HSE06 predicts that ZrCu3S4 [I-42m] has a DOS within ~0.2 eV of EF of 0.615 states/eV per atom. LDA predicts that AgCuMgSnTe4 [I-4] (-2% uniaxial strain along [001]) has a mean atomic volume of 30 Å^3/atom. BEEF-vdW predicts that Zn2La3Si [#65] (in the La3Zn2Ga lattice) has a computed energy gap of 0.0 eV. optB88-vdW predicts that IrRu2 [I4/mmm] has a mean atomic volume of 14 Å^3/atom. HISS predicts that Y6BiO12 [R-3] (-0.8% uniaxial strain along [0001]) has a mean atomic volume of 14 Å^3/atom. PBEsol predicts that Cu2Mg2Ba [#139] (in the CaMg2Cu2 lattice) has a DOS within ~0.2 eV of EF of 0.521 states/eV per atom. r2SCAN predicts that Al4InN2P3 [#160] (+3% (10-10) biaxial strain, out-of-plane dimension fixed) has a ΔE vs. the undeformed cell of 23.65 meV atom⁻¹ and an average in-plane stress (σxx + σyy)/2 (tensile > 0) of 6.783 GPa. HSE06 gives VLuBa2O6 [#225] an electron band mass of 0.90 m₀. HSE06 gives PbTlYI6 [#149] an enthalpy of formation of -1.2 eV atom⁻¹. PBEsol predicts that ZrCaSb2 [#160] (remark: without LO-TO splitting) has a highest Γ-point phonon frequency of 198 cm^-1. PET-OMat-S (machine-learned potential) predicts that GaLiNiBa [#160] has an elastic modulus C44 of 5.92 GPa, a polycrystalline Poisson's ratio ν (Hill average) of 0.369, a longitudinal wave velocity of the polycrystalline aggregate of 3.172 km/s, an aggregate shear-wave velocity VS of 1.445 km/s and a Debye temperature ΘD from the average sound velocity of 170.4 K. LDA+SOC gives Sc2Sn [P63/mmc] (on the lattice of Ti2Sn) a DOS within ~0.2 eV of EF of 1.304 states/eV per atom.